Calculated properties

- a-InGaZnO4 cooled at a rate of 3 × 10¹² K/s, In atom (with a share of the trapped electrons; neighbours O at 2.15, 2.17, 2.17, 2.21 and 2.38 Å; nearest metal Ga at 2.53 Å; 4.04 Å from the defect) at interstitial H (charge -1; as a hydroxyl; nearest metals Ga at 2.4 Å, Ga at 2.4 Å, Zn at 2.5 Å, In at 3.1 Å and In at 3.2 Å): HSE06 ΔSCF on r2SCAN geometries (remark: not checked against measurements; a learned potential made the glass; metals trap two of the electrons, and in HSE06 such forms are almost never as stable as charge +1; includes a lasting rearrangement of the glass; without the cell's charged background, about 0.2 eV higher per unit of positive charge) In 3d core-level shift (CLS) from the mean In binding energy in the pristine film -0.65 eV